DFT results

[HSE06 hybrid DFT] InGe₆Te₈ in R-3, nanosheet, N = 2 layers: calculated E_g = 0.00 eV
[HSE06 hybrid DFT] Fe₂PtNi (11-20) in R-3m, thickness t = 5.2 Å: calculated E_g = 0.00 eV
[DFT (PBEsol)] Cu₈Se (100) in I4/mmm, thickness t = 7.8 Å: calculated E_g = 0.00 eV
[HSE12] MgCd2SSe2 in Imm2, (010) surface, 12.6 Å film: calculated E_g = 2.91 eV
[HSE06 hybrid DFT] ordered Sn₀.₅Ge₀.₅Se₀.₅Te₀.₅ (010) in Cc, thickness t = 4.2 Å: calculated E_g = 1.26 eV
[r2SCAN+rVV10] NiCuAl₂ in Fm-3m: calculated E_g = 0.00 eV
[HSE06 hybrid DFT] RbTl2F7 in Cmmm, (100) surface, 10.3 Å film: calculated E_g = 3.89 eV
[HSE06 hybrid DFT] NaLiSeO₄ (100) in I-4, thickness t = 5.3 Å: calculated E_g = 6.19 eV
[DFT (PBEsol)] SrPt2As2 in P21/c, (010) surface, 6.7 Å film: calculated E_g = 0.00 eV; vs experiment: bulk SrPt2As2 (CaBe2Ge2 type, P4/nmm): band gap = 0 eV (a metal, no gap)
[r2SCAN meta-GGA] HfZrCu₃ (010) in Cmcm, thickness t = 12.6 Å: calculated E_g = 0.00 eV
[rVV10] Ba₂Cu₂O₃ (100) in C2/m, thickness t = 12.9 Å: calculated E_g = 1.53 eV
[PBEsol+D3(BJ)] CaC₂N₂S₂ in C2/c: calculated E_g = 3.14 eV
[HSE06 hybrid DFT] Pd3AuSb8 in R-3: calculated E_g = 0.00 eV
[HSE06 hybrid DFT] Rh₄CuAl₅ in P4/mmm: calculated E_g = 0.00 eV
[r2SCAN meta-GGA] ordered CuNiZn₂Si₀.₅Ge₀.₅ in P2/m: calculated E_g = 0.00 eV
[DFT (PBEsol)] ordered Ta₀.₂₅Nb₀.₇₅Ru (110) in P4/mmm, thickness t = 6.4 Å: calculated E_g = 0.00 eV